Simulation summary

According to TM, Br3 I5 O6 W4 (P1, #1) (remark: doubtful: it includes the strain energy of another functional's geometry) has an energy of mixing from W2O3I4 and W2O3Br4 in the C2/m structure of -4.478 meV/atom.
According to PET-MAD-S 1.6 (machine-learned potential), W2O3IBr3 (Cm) (remark: doubtful: it includes the strain energy of another functional's geometry) has an energy of mixing from W2O3I4 and W2O3Br4 in the C2/m structure of -6.794 meV/atom.